crystal	system	method	remark	thermochemical threshold energy at 0 K [eV]
gas-phase dissociative electron attachment e⁻ + SeH(iPr) → SeH⁻ + iPr	-	r2SCAN-D4//ωB97X-D3(BJ)	not checked against measurements	0.24
gas-phase dissociative electron attachment e⁻ + Co(allyl)(CO)2 → Co(allyl)(CO)⁻ + CO	-	PBE0-D3(BJ)//ωB97X-D3(BJ)	not checked against measurements; the double hybrid and the other functionals disagree	0.59
gas-phase dissociative ionization e⁻ + InEt(hmds) → InEt + hmds⁺ (rearranged) + 2 e⁻	hmds: bis(trimethylsilyl)amido	ωB97M-V//ωB97X-D3(BJ)	not checked against measurements	7.69
dissociative electron attachment to gas-phase InCl(AsH$_{3}$) yielding In(AsH$_{3}$)⁻ + Cl	-	ωB97M-V//ωB97X-D3(BJ)	not checked against measurements	4.20
electron ionization of gaseous As(OH)$_{3}$ with neutral loss of As(OH)$_{2}$ to leave OH⁺ and 2 free electrons	-	B2GP-PLYP-D3(BJ)//ωB97X-D3(BJ)	not checked against measurements	16.80
Ge(SiH$_{3}$)$_{3}$⁺ + SiH$_{3}$ + 2e⁻ channel in electron ionization of gas-phase Ge(SiH$_{3}$)$_{4}$	-	B2GP-PLYP-D3(BJ)//ωB97X-D3(BJ)	not checked against measurements	10.03
gas-phase dissociative electron attachment e⁻ + PhCF3 → C7H4F3 (SMILES FC(F)(F)c1[c]cccc1) + H⁻	parent molecule: trifluoromethylbenzene	r2SCAN-D4//ωB97X-D3(BJ)	not checked against measurements	3.94
gas-phase dissociative electron attachment e⁻ + GeF4(SMe2) → GeF3(SMe2)⁻ (as loosely held pieces) + F	-	ωB97M-V//ωB97X-D3(BJ)	not checked against measurements	1.45
Cl⁺ fragment ion production via e⁻ + WF$_{3}$Cl$_{2}$ → WF$_{3}$Cl + Cl⁺ + 2e⁻ in the gas phase	-	PBE0-D3(BJ)//ωB97X-D3(BJ)	not checked against measurements; a ground state's spin is unsure	16.51
the gas-phase ion-pair formation e⁻ + LaCl3(NH3) → LaCl3⁻ + NH3⁺ + e⁻	-	ωB97M-V//ωB97X-D3(BJ)	not checked against measurements	10.00
the gas-phase dissociative electron attachment e⁻ + BrF3 → BrF2⁻ + F	-	r2SCAN-D4//ωB97X-D3(BJ)	not checked against measurements	-1.98
gas-phase dissociative ionization e⁻ + Zr(NH2)(NMe2)2 → Zr(NMe2)2⁺ + NH2 + 2 e⁻	-	B2GP-PLYP-D3(BJ)//ωB97X-D3(BJ)	not checked against measurements	9.83